Within optPBE-vdW, Li substituting for Zn in Y2ZnAl (Amm2) (1 in 6) (remark: doubtful: it includes the strain energy of another functional's geometry) is found to have a substitutional energy of 1.0 eV.
An arsenic dopant on a tellurium site (As<sub>Te</sub>) in Zr<sub>2</sub>N<sub>2</sub>Te (P6<sub>3</sub>/mmc, #194) (substituted fraction x = 1/6) was studied in PET-MAD-S 1.6 (machine-learned potential), where its substitutional energy equals 0.7 eV.
Within PET-OMat-S (machine-learned potential), a cobalt dopant on a chromium site (Co<sub>Cr</sub>) in CrMnPd<sub>6</sub> (P4/mmm, #123) (substituted fraction x = 1/4) is found to have a substitutional energy of 0.6 eV.
Within PET-OMat-S (machine-learned potential), a germanium dopant on a lead site (Ge<sub>Pb</sub>) in pyrite-type lead dioxide (Pa-3, #205) (substituted fraction x = 1/16) is found to have a substitutional energy of -1.4 eV.
A phosphorus dopant on a selenium site (P<sub>Se</sub>) in InAlSe<sub>2</sub> (I4/mcm, #140) (substituted fraction x = 1/16) was studied in HSE (remark: doubtful: it includes the strain energy of another functional's geometry), where its substitutional energy equals 1.9 eV.
Within r²SCAN, Li substituting for Au in La6AuGa (C2/m) (1 in 4) is found to have a substitutional energy of 1.6 eV.
Within r²SCAN, a molybdenum dopant on an aluminum site (Mo<sub>Al</sub>) in MoSi2-type Au<sub>2</sub>Al (I4/mmm, #139) (substituted fraction x = 1/9) is found to have a substitutional energy of 1.7 eV.
Within OFR2, a cadmium dopant on an indium site (Cd<sub>In</sub>) in Pd<sub>3</sub>InSn<sub>2</sub> (C2/m, #12) (substituted fraction x = 1/6) (remark: doubtful: it includes the strain energy of another functional's geometry) is found to have a substitutional energy of 0.5 eV.
Within r²SCAN, a tin dopant on a germanium site (Sn<sub>Ge</sub>) in Y<sub>2</sub>CdGe<sub>2</sub> (P4/mbm, #127) (substituted fraction x = 1/12) is found to have a substitutional energy of 0.6 eV.
A gallium dopant on an indium site (Ga<sub>In</sub>) (11-fold site) in Sc<sub>3</sub>Ni<sub>2</sub>In<sub>4</sub> (P-6, #174) (substituted fraction x = 1/12) was studied in rev-vdW-DF2 (remark: doubtful: it includes the strain energy of another functional's geometry), where its substitutional energy equals -0.4 eV.
A tin dopant on a magnesium site (Sn<sub>Mg</sub>) (4-fold site) in Mg<sub>2</sub>SiO<sub>4</sub> (magnesium orthosilicate) (Cmc2<sub>1</sub>, #36) (substituted fraction x = 1/20) was studied in MACE-MPA-0 (machine-learned potential), where its substitutional energy equals 5.5 eV.
A hafnium dopant on a vanadium site (Hf<sub>V</sub>) in VCo<sub>3</sub> (Pm-3m, #221) (substituted fraction x = 1/8) was studied in GGA-PBEsol, where its substitutional energy equals 0.2 eV.